tetragonal TaNbIn in I4mm, neutral niobium on the tantalum site (Nb$_{Ta}$), 27-atom cell / DFT-HSE06 / electronic density of states near the Fermi level (within about 0.4 eV) 0.580 states/eV per atom
tetragonal Sr$_2$CoAuN in P4/mmm, neutral cobalt on the gold site (Co$_{Au}$), 30-atom cell / DFT-r2SCAN (remark: doubtful: the cells may be in different spin or electronic states, so their differences needn't come from the stated change) / electronic density of states near the Fermi level (within about 0.4 eV) 0.440 states/eV per atom
monoclinic Sr$_2$CaZn$_9$ in C2/m, neutral zinc vacancy (V$_{Zn}$) (site 1 of 3), 36-atom cell / r²SCAN+rVV10 / electronic density of states near the Fermi level (within about 0.4 eV) 0.441 states/eV per atom
monoclinic TaWMo$_2$N$_4$ in C2, neutral molybdenum vacancy (V$_{Mo}$) (site 2 of 2), 24-atom cell / mBEEF / electronic density of states near the Fermi level (within about 0.4 eV) 0.304 states/eV per atom
Fe8Ga in Immm / DFT-PBEsol / electronic density of states near the Fermi level (within about 0.4 eV) 1.007 states/eV per atom / spin polarisation near the Fermi level 18.71 % / largest on-site spin moment 2.167 μB
Cr3Si-type Mo$_3$Si / r²SCAN+D3(BJ)-ATM+SOC / electronic density of states near the Fermi level (within about 0.4 eV) 0.463 states/eV per atom
tetragonal CaZn$_2$Sn$_2$ in P4/nmm / DFT-PBEsol / electronic density of states near the Fermi level (within about 0.4 eV) 0.240 states/eV per atom
monoclinic ordered In$_{2.5}$Ga$_{0.5}$N$_2$As in Cm, neutral lithium interstitial (Li$_{i}$), 24-atom cell / DFT-HSE06 / electronic density of states near the Fermi level (within about 0.4 eV) 0.081 states/eV per atom
MgYIr4 in F-43m / LAK / electronic density of states near the Fermi level (within about 0.4 eV) 0.795 states/eV per atom
cubic NbMnIrAl in F-43m, gallium on the aluminum site (Ga$_{Al}$), 25% Ga / PBEsol+SOC (remark: doubtful: the average over energy may be far from the value at the Fermi level itself, and can even change the other way) / electronic density of states near the Fermi level (within about 0.4 eV) 0.301 states/eV per atom
orthorhombic Ti$_5$GeSi$_2$ in Ama2 / EV93 / electronic density of states near the Fermi level (within about 0.4 eV) 0.686 states/eV per atom
Au4Si in C2221 / OFR2 / electronic density of states near the Fermi level (within about 0.4 eV) 0.152 states/eV per atom